Calculated properties

GGA-PBEsol run on hexagonal HfCu2(10-11) slab (space group P6/mmm), film 20.1 angstroms in thickness finished: surface energy = 1.9 J/m2
r2SCAN+D3(BJ)-ATM run on cubic MgZrRuRh(110) slab (space group F-43m), film 4.5 angstroms in thickness (remark: doubtful: it includes the strain energy of another functional's geometry) finished: surface energy = 2.1 J/m2
LDA run on tetragonal Fe2Ir3Zn(110) slab (space group P4/mmm), film 7.6 angstroms in thickness (remark: doubtful: it includes the strain energy of another functional's geometry) finished: surface energy = 3.5 J/m2
MACE-MPA-0 (machine-learned potential) run on triclinic SrCa3Rh(001) slab (space group P-1), film 21.1 angstroms in thickness finished: surface energy = 0.4 J/m2
HSE06 run on tetragonal La2Fe2O3S2(100) slab (space group I4/mmm), film 5.9 angstroms in thickness (remark: doubtful: it includes the strain energy of another functional's geometry) finished: surface energy = 1.1 J/m2
r²SCAN run on tetragonal VRh4Pt4(100) slab (space group I4/mmm), film 8.1 angstroms in thickness finished: surface energy = 2.5 J/m2
HSE06 run on monoclinic Sr6S5Se(010) slab (space group C2/m), film 12.7 angstroms in thickness finished: surface energy = 0.9 J/m2
r²SCAN run on orthorhombic Ta5NbMo6(001) slab (space group Immm), film 20.3 angstroms in thickness finished: surface energy = 2.9 J/m2
r2SCAN+SOC run on tetragonal CsIF(110) slab (space group I4/mmm), film 12.3 angstroms in thickness (remark: doubtful: it includes the strain energy of another functional's geometry) finished: surface energy = 0.1 J/m2
GGA-PBEsol run on monoclinic La3In2Ga2(010) slab (space group C2/m), film 4.1 angstroms in thickness finished: surface energy = 1.0 J/m2
LDA run on monoclinic Ca5MgS6(010) slab (space group C2/m), film 11.8 angstroms in thickness (remark: doubtful: it includes the strain energy of another functional's geometry) finished: surface energy = 1.1 J/m2
HSE06 run on trigonal LaGa2Si2(11-20) slab (space group P-3m1), film 12.8 angstroms in thickness (remark: doubtful: it includes the strain energy of another functional's geometry) finished: surface energy = 0.9 J/m2
r²SCAN run on α-cobalt(0001) slab (space group P63/mmc), film 17.9 angstroms in thickness finished: surface energy = 2.2 J/m2 [experiment: Co (β (HCP), P63/mmc): mean surface energy 2.1 J/m²]
GGA-PBEsol run on tetragonal CdZn4SSe4(100) slab (space group I-4m2), film 8.0 angstroms in thickness finished: surface energy = 0.4 J/m2
HISS run on trigonal MgCd2ZnSe4(11-20) slab (space group P3m1), film 8.4 angstroms in thickness (remark: doubtful: it includes the strain energy of another functional's geometry) finished: surface energy = 0.3 J/m2
HSE12s run on MnAl6Si2 (space group P-62m), (10-10) surface, 17.7 Å film (remark: doubtful: it includes the strain energy of another functional's geometry) finished: surface energy = 1.0 J/m2
HSE06 run on hexagonal Ca6NiSb2(10-10) slab (space group P-62m), film 14.2 angstroms in thickness (remark: doubtful: it includes the strain energy of another functional's geometry) finished: surface energy = 0.5 J/m2
r²SCAN run on trigonal Zr2CuZn6(0001) slab (space group P-3m1), film 11.0 angstroms in thickness finished: surface energy = 1.3 J/m2
GGA-PBEsol run on orthorhombic lithium metasilicate (Li2SiO3) (space group Cmc21), (110) slab, film 14.0 angstroms in thickness finished: surface energy = 1.0 J/m2
GGA-PBEsol run on rhombohedral Ti2PdCu2Zn2(10-11) slab (space group R-3m), film 3.6 angstroms in thickness finished: surface energy = 1.9 J/m2
GGA-PBEsol run on rhombohedral BaPt2CuGa4(10-10) slab (space group R-3m), film 4.9 angstroms in thickness finished: surface energy = 0.9 J/m2
r²SCAN run on tetragonal BaGd2PdO5(101) slab (space group P4/mbm), film 8.7 angstroms in thickness finished: surface energy = 1.3 J/m2
GGA-PBEsol run on trigonal Ti3Cu4Al2(11-20) slab (space group P-3m1), film 8.5 angstroms in thickness finished: surface energy = 1.9 J/m2
PBEsol+SOC run on UAsTe (space group P4/nmm), (100) surface, 8.1 Å film finished: surface energy = 1.0 J/m2